Formula  Case  Method  Remark  Result
bare monoclinic HfO2(-111)  surface O atom (bonded to H and 2 Hf; 0.1 Å above the adsorbate-free surface's top heavy atom) beside reacted HCOOH (split into CHO2 (on Hf) and H (on O)), coverage 0.76 per nm²  r2SCAN ΔSCF on r2SCAN+rVV10 geometries  its lab check passed, but had no case like this; other products may be lower  O 1s core ionization energy (relative to the vacuum level of the surface with no adsorbate, calibrated using one experimental peak) 537.10 eV; ΔE_B(O 1s) relative to the substrate line 1.61 eV; O 1s initial-state shift vs. the substrate line 0.48 eV; final-state (screening) contribution to the O 1s binding energy shift from the substrate line 1.13 eV
SiH2N(CH3)2 adsorbed on Si-terminated TiSi(210) (axes b < c < a)  -  RPBE//rev-vdW-DF2  the same calculation in rev-vdW-DF2 missed its lab check  ΔE_form (ref. CH4(g), NH3(g), SiH4(g), H2(g)) 1.61 eV
α-cristobalite SiO2(101) with 4.9 single Si-OH groups per nm²  reaction O-SiH2(NHtBu)* + H2O + H2O → O-SiH2(OH)* + tBuNH2 + H2O (co-reactant's ligand exchange; following O-H* + SiH2(NHtBu)2 → O-SiH2(NHtBu)* + tBuNH2; the grafted Si is bonded to one O of the surface), slab model with a 1.63 nm² lateral cell  HSE06-D3(BJ)//r2SCAN+rVV10  r2SCAN+rVV10 missed its lab check on barriers; a higher saddle may lie on the way; a lower path may exist  barrier height referenced to the adsorbed state 0.90 eV; E_TS − E(separated reactants) -0.30 eV; reverse activation energy from the adsorbed products 0.96 eV; overall activation energy, largest rise from any state to a later one, with desorption included 1.17 eV
the gas-phase dissociative electron attachment e⁻ + [LiH]2 → LiH⁻ + LiH  -  CCSD(T)//ωB97X-D3(BJ)  not checked against measurements  0 K thermochemical threshold energy 1.69 eV
4H-SiC  V_C–V_C center, hk configuration on C sites, total magnetic moment 1 μ_B for q = +3 and 0 μ_B for q = +2  HISS  the pair isn't bound at some charges; such values missed their lab check  relaxation energy in charge state +3, from the equilibrium geometry of charge state +2 0.66 eV; relaxation energy in charge state +2, from the equilibrium geometry of charge state +3 0.75 eV
wurtzite GaN with Ca on 8.33% of the cation sites and Zr on 8.33% of the cation sites  (0001) film at 0% biaxial strain, one quasi-random Ga40Ca4Zr4N48 cell, single domain  PBEsol  not checked against measurements  piezoelectric stress coefficient e33 1.12 C/m²; piezoelectric stress coefficient e31 -0.46 C/m²; piezoelectric stress coefficient e15 -0.31 C/m²; piezoelectric modulus e31,f of a laterally clamped film -0.88 C/m²
P substituting for Ni at the Σ5 (310)[001] symmetric tilt grain boundary in CsCl-type NiAl  one solute atom per 0.78 nm²  r2SCAN  not checked against measurements; the host has moments that may be an artifact  solute-induced change in the work of separation per solute atom in the Rice-Wang model, solute staying where cleavage leaves it (negative = embrittling) -1.17 eV; change in work of separation per unit area (solute left in its as-cleaved position) -0.24 J m⁻²; E(solute at its as-cleaved free-surface site) − E(solute substituted in bulk NiAl) -3.33 eV
reaction Al(N(CH3)2)2(EtCp)* → Al(N(CH3)2)2* + (EtCp)* on Al/Ir-terminated IrAl(110)  -  rev-vdW-DF2  this method puts whole depositions too far uphill  ΔE of reaction with adsorbates at infinite separation -0.61 eV
non-crystalline In–Ga–Zn oxide with [In]:[Ga]:[Zn] = 3:1:2  O atom (bonded to 2 In and 1 Zn; to 3 In and 1 Zn without the defect; 2.90 Å from the defect) at interstitial H (charge +1; as a hydroxyl; nearest metals In at 2.6 Å, In at 2.7 Å, In at 2.7 Å, Zn at 2.9 Å and Ga at 3.0 Å)  LAK on r2SCAN geometries  such values missed their lab check; a learned potential made the glass; the structure isn't a minimum in HSE06  ¹⁷O quadrupole coupling C_Q (eQV_zz/h) 4.09 MHz
oxygen vacancy in a stack of a-HfO2 between two TaN(001) electrodes  interface #1, 5.7 Å from the electrode's outermost atomic layer, in amorphous HfO2, CN = 4 (Hf), 8.0×10¹³/cm²  r2SCAN  one site in one model  defect charge state q at the Fermi level of the electrode 0.00 e; ΔN_Bader of the electrode due to the defect (positive for electrons gained) 0.01; shortest Hf–Hf interatomic distance across the vacancy 3.21 Å
amorphous InGaZnO4 with a low mass density of 4.75 g cm⁻³  O atom (bonded to 1 Ga and 3 Zn; to 1 Ga and 2 Zn without the defect; 3.78 Å from the defect) at interstitial H (charge -1; as a hydroxyl; nearest metals Zn at 2.5 Å, In at 2.9 Å, Ga at 3.3 Å, Ga at 3.4 Å and Zn at 3.6 Å)  r2SCAN  such values missed their lab check; a learned potential made the glass; it may ionize in a larger cell; metals trap two of the electrons, and in HSE06 such forms are almost never as stable as charge +1  ¹⁷O quadrupole coupling C_Q (eQV_zz/h) -3.21 MHz; EFG tensor asymmetry 0.39
gaseous MnMe(CO)3⁻  doublet, anion of: tricarbonyl(methyl)manganese  ωB97X-D3(BJ)  -  net Hirshfeld charge on the Mn atom 0.00 e; methyl ligand charge (Hirshfeld) -0.33 e; minimum Hirshfeld charge on a single CO ligand -0.24 e; most positive carbonyl ligand charge (Hirshfeld) -0.22 e; Hirshfeld spin density on Mn 0.90; Hirshfeld spin on the Me ligand 0.04